SiO₂ on fully strained Si₀.₇₅Ge₀.₂₅(001) (a∥ = a_Si), Si dangling bond (backed by two Si and one Ge, a model of the Pb1 centre) with B in place of the Si near the interface, within Si₀.₇₅Ge₀.₂₅, 1.0 Å from interface no. 1 | HSE06 hybrid DFT (remark: one site in one model; not checked against measurements) | passivation reaction energy (negative if exothermic) exchanging atoms with α-rhombohedral B and Si (Fermi level at mid-gap of Si0.75Ge0.25) 0.03 eV